## pristine Cu₂O(111) surface, ligand transfer O* + SF4 → O-SF3* + F*, which hands F to a top Cu atom (originally bonded to 1 O), A = 1.24 nm² per surface cell
r²SCAN+rVV10 results
remark: not checked against measurements
ΔE_ads before reaction (negative if bound): -0.99 eV
E_rxn at the lowest-energy site found, separated reactants → product: -0.93 eV